First-principles data

Compound & Symmetry & Method & Calculated band gap [eV] \\
\hline
cubic Ni₄Zn₃Al & No. 229 & DFT-PBE & 0.0 \\